{"compound": "BaFLaSe2", "space_group": "#129", "method": "PET-MAD-S 1.6+D3(BJ) (machine-learned potential)", "ΔHf [eV per atom]": -2.90}
{"compound": "ILaO4Y2", "space_group": "#123", "method": "BEEF-vdW", "ΔHf [eV per atom]": -3.26}
{"compound": "Be4CdSe2Te3", "space_group": "#160", "method": "r²SCAN", "ΔHf [eV per atom]": -0.58}
{"compound": "SnZrMoS6", "space_group": "P3m1", "method": "rVV10", "ΔHf [eV per atom]": -0.90}
{"compound": "Hf5Pd2", "space_group": "I4/mmm", "method": "PET-OMat-S (machine-learned potential)", "ΔHf [eV per atom]": -0.32}
{"compound": "Li2Ga2Se3S", "space_group": "Fmm2", "method": "r²SCAN", "ΔHf [eV per atom]": -0.94}
{"compound": "Al2As3Ga2Sb", "space_group": "#156", "method": "PET-OMat-S (machine-learned potential)", "ΔHf [eV per atom]": -0.33}
{"compound": "Co2Fe2Ga2IrNi", "space_group": "#115", "method": "vdW-DF-cx", "remark": "doubtful: it includes the strain energy of another functional's geometry", "ΔHf [eV per atom]": -0.18}
{"compound": "InAl3N3P", "space_group": "Cm", "method": "MS-PBEl", "ΔHf [eV per atom]": -0.58}
{"compound": "CdHgSeTe", "space_group": "#156", "method": "r²SCAN", "ΔHf [eV per atom]": -0.41}
{"compound": "Mn5Ni", "space_group": "#189", "method": "optB88-vdW", "ΔHf [eV per atom]": -0.04}
{"compound": "AlGa3PSb3", "space_group": "#160", "method": "r²SCAN+D4", "remark": "doubtful: it includes the strain energy of another functional's geometry", "ΔHf [eV per atom]": -0.24}
{"compound": "F6InRu", "space_group": "#166", "method": "WC", "remark": "not the ground state; doubtful: it includes the strain energy of another functional's geometry", "ΔHf [eV per atom]": -1.82}
{"compound": "AuBiF6", "space_group": "#225", "method": "SevenNet-l3i5 (machine-learned potential)", "ΔHf [eV per atom]": -1.66}
{"compound": "Bi2KNbS6", "space_group": "#12", "method": "SevenNet-0 (machine-learned potential)", "ΔHf [eV per atom]": -0.68}
{"compound": "Lu2O5Se", "space_group": "#39", "method": "HSE06+D3(BJ)", "ΔHf [eV per atom]": -2.66}
{"compound": "InGa3Al4As8", "space_group": "C2", "method": "HSE", "ΔHf [eV per atom]": -0.53}
{"compound": "BaHg4Y2", "space_group": "#71", "method": "GGA-PBEsol", "ΔHf [eV per atom]": -0.56}
{"compound": "BC3Hf4", "space_group": "#221", "method": "HSE", "remark": "doubtful: it includes the strain energy of another functional's geometry", "ΔHf [eV per atom]": -0.91}
{"compound": "Mg5Sn2", "space_group": "#12", "method": "PET-OMAD-S (machine-learned potential)", "ΔHf [eV per atom]": -0.13}
{"compound": "Zn4As3P5", "space_group": "P1", "method": "PET-OMat-S+D3(BJ) (machine-learned potential)", "ΔHf [eV per atom]": -0.12}
{"compound": "Pt2CuAl", "space_group": "P4/mmm", "method": "RPA@r²SCAN", "ΔHf [eV per atom]": -0.73}
{"compound": "Al3Co2W", "space_group": "#123", "method": "mBEEF", "ΔHf [eV per atom]": -0.42}
{"compound": "Na2O4ScTi", "space_group": "#10", "method": "optB88-vdW", "remark": "doubtful: it includes the strain energy of another functional's geometry", "ΔHf [eV per atom]": -3.07}